Simulation summary

formula  symmetry  system  theory  remark  result
dolomite CaMgC2O6  R-3  -2% biaxial strain in the (0001) plane  PBEsol  -  elastic strain energy 6.007 meV/atom; ⟨σ_∥⟩ (tension positive) -4.315 GPa
zinc-blende InP  F-43m  +2.4% uniaxial strain along [111]  GFN1-xTB (tight binding)  -  elastic strain energy 4.093 meV/atom; stress along the uniaxial loading direction (positive for tension) 2.109 GPa
alpha-lithium metaaluminate  -  sheared by +2.25% between the [0001] and [1-100] axes  rigid-ion Morse (force field)  -  elastic strain energy 0.994 meV/atom; shear stress 1.805 GPa
CdAs₂O₆ (cadmium metaarsenate)  No. 162  +0.75% uniaxial strain parallel to [0001]  LDA  -  elastic strain energy 0.289 meV/atom; stress along the uniaxial loading direction (positive for tension) 1.133 GPa
BN (boron nitride)  No. 187  under biaxial strain of +1.5% in the (0001) plane  GFN1-xTB (tight binding)  -  elastic strain energy 13.38 meV/atom; ⟨σ_∥⟩ (tension positive) 14.91 GPa
MgZnO₂  No. 160  under biaxial strain of +0.75% in the (0001) plane  rigid-ion Morse (force field)  -  elastic strain energy 0.966 meV/atom; ⟨σ_∥⟩ (tension positive) 1.724 GPa
ZnSiN₂ (zinc silicon nitride)  No. 166  under biaxial strain of -0.8% in the (0001) plane  PET-OMAD-S (machine-learned potential)  -  elastic strain energy 2.060 meV/atom; ⟨σ_∥⟩ (tension positive) -4.866 GPa
TiSiC₂  No. 160  under biaxial strain of +0.75% in the (0001) plane  r2SCAN  -  elastic strain energy 1.330 meV/atom; ⟨σ_∥⟩ (tension positive) 3.033 GPa
hexagonal close-packed magnesium metal  -  under biaxial strain of +4.5% in the (10-10) plane  r2SCAN  doubtful  elastic strain energy 15.35 meV/atom
GaBP₂  No. 156  under biaxial strain of +2% in the (0001) plane  MS2  -  elastic strain energy 9.597 meV/atom; ⟨σ_∥⟩ (tension positive) 4.806 GPa
NaNO₂ (sodium nitrite)  No. 44  under biaxial strain of -1% in the (010) plane  PBEsol  -  elastic strain energy 0.744 meV/atom; ⟨σ_∥⟩ (tension positive) -0.539 GPa
zinc-blende beryllium selenide  No. 216  -1.2% uniaxial strain parallel to [110]  PBE  -  elastic strain energy 1.086 meV/atom; stress along the uniaxial loading direction (positive for tension) -1.700 GPa
antifluorite dipotassium telluride  -  +2% uniaxial strain parallel to [001]  WC  -  elastic strain energy 1.101 meV/atom; stress along the uniaxial loading direction (positive for tension) 0.400 GPa
zinc-blende cadmium(II) selenide  No. 216  +2.4% biaxial strain parallel to (001), zero out-of-plane strain  PET-MAD-S 1.6 (machine-learned potential)  -  elastic strain energy 10.03 meV/atom; ⟨σ_∥⟩ (tension positive) 2.202 GPa
Zn₂STe  No. 115  under biaxial strain of -1.5% in the (001) plane  Stillinger-Weber (force field)  -  elastic strain energy 4.705 meV/atom; ⟨σ_∥⟩ (tension positive) -2.096 GPa
alpha-quartz silicon dioxide  -  under biaxial strain of +1.5% in the (0001) plane  Vashishta (force field)  -  elastic strain energy 1.304 meV/atom; ⟨σ_∥⟩ (tension positive) 1.078 GPa
SiGe  P-6m2  +3.6% biaxial strain in the (0001) plane, other dimensions held  MACE-MPA-0 (machine-learned potential)  -  elastic strain energy 31.27 meV/atom; ⟨σ_∥⟩ (tension positive) 5.746 GPa
wurtzite carborundum  -  under biaxial strain of +1% in the (10-10) plane  GFN1-xTB (tight binding)  -  elastic strain energy 3.178 meV/atom; ⟨σ_∥⟩ (tension positive) 4.474 GPa
Ag (elemental silver)  No. 225  under biaxial strain of -1.5% in the (001) plane  EAM (force field)  -  elastic strain energy 2.471 meV/atom; ⟨σ_∥⟩ (tension positive) -1.620 GPa
zinc-blende aluminium arsenide  No. 216  +1.5% biaxial strain parallel to (110), zero out-of-plane strain  GFN1-xTB (tight binding)  -  elastic strain energy 4.521 meV/atom; ⟨σ_∥⟩ (tension positive) 2.151 GPa
Ba₂NH (barium hydride nitride)  No. 166  under biaxial strain of +1% in the (0001) plane  RPBE  -  elastic strain energy 1.325 meV/atom; ⟨σ_∥⟩ (tension positive) 0.808 GPa
zinc-blende aluminium antimonide  -  +1.5% uniaxial strain parallel to [001]  PBE  -  elastic strain energy 1.214 meV/atom; stress along the uniaxial loading direction (positive for tension) 0.863 GPa
zinc-blende beryllium sulphide  -  -3% uniaxial strain parallel to [111]  PBE  -  elastic strain energy 8.359 meV/atom; stress along the uniaxial loading direction (positive for tension) -5.936 GPa
MgZnTe2  P-4m2  +0.5% biaxial strain in the (001) plane  PET-OMAD-S (machine-learned potential)  -  elastic strain energy 0.216 meV/atom; ⟨σ_∥⟩ (tension positive) 0.224 GPa
ZrTe  P-6m2  +2.4% uniaxial strain along [0001]  PBEsol  -  elastic strain energy 5.229 meV/atom; stress along the uniaxial loading direction (positive for tension) 3.096 GPa
LiF (lithium fluoride)  No. 225  +2% uniaxial strain parallel to [001]  PBEsol  -  elastic strain energy 0.715 meV/atom; stress along the uniaxial loading direction (positive for tension) 1.941 GPa
cubic barium difluoride  No. 225  -1.2% uniaxial strain parallel to [001]  PBEsol  -  elastic strain energy 0.640 meV/atom; stress along the uniaxial loading direction (positive for tension) -0.794 GPa
ScInN₂  No. 123  under biaxial strain of -1% in the (001) plane  PET-OMat-S (machine-learned potential)  -  elastic strain energy 2.541 meV/atom; ⟨σ_∥⟩ (tension positive) -3.379 GPa
sphalerite (zinc(II) sulfide)  -  +1.6% biaxial strain parallel to (001), zero out-of-plane strain  PET-OMat-S (machine-learned potential)  -  elastic strain energy 4.772 meV/atom; ⟨σ_∥⟩ (tension positive) 2.290 GPa
InGaN₂  No. 115  under biaxial strain of +2% in the (110) plane  PBE  -  elastic strain energy 5.703 meV/atom; ⟨σ_∥⟩ (tension positive) 3.370 GPa
Ge₃Si  No. 115  under biaxial strain of -3% in the (001) plane  MACE-MPA-0 (machine-learned potential)  -  elastic strain energy 15.30 meV/atom; ⟨σ_∥⟩ (tension positive) -3.651 GPa
α-alane (aluminium hydride)  -  under biaxial strain of -1% in the (10-10) plane  MACE-MPA-0 (machine-learned potential)  -  elastic strain energy 0.701 meV/atom; ⟨σ_∥⟩ (tension positive) -1.272 GPa